Calculations on the dissociative attachment process e + SiFClBr2 → Br + SiFClBr⁻ in the gas phase with PBE0-D3(BJ)//ωB97X-D3(BJ) (remark: not checked against measurements) yield a thermochemical threshold energy at 0 K of 1.13 eV.
With r²SCAN-D4//ωB97X-D3(BJ), we obtain for the gas-phase dissociative electron attachment e⁻ + Ta(O)Me3 → Ta(O)Me2⁻ + CH3 (remark: not checked against measurements) a thermochemical threshold energy at 0 K of 2.45 eV.
Calculations on the dissociative (e,2e) reaction of gas-phase NI leading to I⁺ and atomic N with B2GP-PLYP-D3(BJ)//ωB97X-D3(BJ) (remark: not checked against measurements) yield a thermochemical threshold energy at 0 K of 11.78 eV.
Calculations on dissociative ionization of gaseous BHI2 into BHI + I⁺ + 2 e⁻ by electron impact with r²SCAN-D4//ωB97X-D3(BJ) (remark: not checked against measurements) yield a thermochemical threshold energy at 0 K of 13.81 eV.